Calculated properties

1. otherwise adsorbate-free Ge(001)-(2×1), reaction C2H5* → H* + C2H4(g) (β-hydride elimination; the group's β H atom goes to a surface Ge atom that is two bonds from its site) at the two atoms of one dimer (Ge-C2H5 and Ge-H), 2.56 nm² slab cell: transition-state theory on r2SCAN+rVV10 (remark: not checked against measurements; the products lie above the transition state) base-10 logarithm of the barrier-crossing rate constant in s⁻¹ at 300 °C -1.6, base-10 logarithm of the barrier-crossing rate constant in s⁻¹ at 400 °C 0.7, base-10 logarithm of the barrier-crossing rate constant in s⁻¹ at 500 °C 2.3
2. otherwise clean AlN(11-20), reaction OH* → O* + H* (decomposition of an adsorbed fragment; the group's H moves to a surface N atom that is three or more bonds from its site, and its O atom bonds to a surface Al atom that is two bonds from its site) at two bonded surface atoms (Al-OH and N-H), periodic cell with a 1.07 nm² cross section: transition-state theory on RPBE//r2SCAN+rVV10 (remark: r2SCAN+rVV10 missed its lab check on barriers) common logarithm of the barrier-crossing rate coefficient in s⁻¹ at 1100 °C 7.5, common logarithm of the barrier-crossing rate coefficient in s⁻¹ at 1350 °C 8.2, common logarithm of the barrier-crossing rate coefficient in s⁻¹ at 1600 °C 8.8